Simulation summary

r²SCAN run on Mo3Ta3Hf2C8 (P1) finished: density of states within about 0.4 eV of the Fermi energy = 0.286 states/eV per atom
HSE run on Nb7V (I4/mmm), neutral Nb vacancy (next to 13 Nb and 1 V), 32-atom cell finished: density of states within about 0.4 eV of the Fermi energy = 1.168 states/eV per atom